Computed values

polar o-phase (Pca21) Hf0.5Zr0.5O2 (111) film with 5 layers of metal ions and vacuum on both sides, spontaneous polarization along c, Hf/Zr/Hf/Zr plane sequence, 1 NH2⁻/45 Å² added to the + face, 1 H⁺/45 Å² to the − face; r2SCAN+rVV10 (remark: not checked against measurements; sensitive to the arrangement of H; the k-mesh can miss a band edge); electron affinity (from the bulk band edge, polarization's positive face): 2.08 eV; electron affinity (from the bulk band edge, polarization's negative face): 1.87 eV
polar o-phase (Pca21) ZrO2 (101) film with 8 layers of metal ions and vacuum on both sides, polar axis c, with 1 × (O²⁻ added on the positive face and O²⁻ taken off on the negative face) per 37 Å² cell; one-shot HSE06 on r2SCAN+rVV10 orbitals and geometries (remark: not checked against measurements; the k-mesh can miss a band edge); electron affinity (from the bulk band edge, polarization's positive face): 1.89 eV; electron affinity (from the bulk band edge, polarization's negative face): 0.68 eV
unsupported (110) nanosheet comprising 8 cationic layers of m-HfO2 (P21/c), relaxed in-plane lattice parameters, as-cut surface areas, clean surfaces; one-shot HSE06 on r2SCAN+rVV10 orbitals and geometries (remark: not checked against measurements; the k-mesh can miss a band edge); electron affinity (from the bulk band edge, mean of both faces): 1.22 eV
brookite TiO2(100) (Pbca, free-standing slab, 6 cation layers), reference cell for hkl: 9.2 × 5.4 × 5.1 Å, adsorbate loading per face: 1 HF per 28 Å²; HSE06 on r2SCAN+rVV10 geometries (remark: not checked against measurements; sensitive to the arrangement of H; the k-mesh can miss a band edge); electron affinity (from the bulk band edge, mean of both faces): 5.12 eV
unsupported monoclinic θ-Al2O3(100) film (C2/m, 3 cation layers), indices defined for lattice constants 11.8, 2.9, 5.6 Å, nothing adsorbed; one-shot HSE06 on r2SCAN+rVV10 orbitals and geometries (remark: not checked against measurements; the k-mesh can miss a band edge); electron affinity (from the bulk band edge, face with the higher vacuum level): 3.93 eV; electron affinity (from the bulk band edge, face with the lower vacuum level): 1.29 eV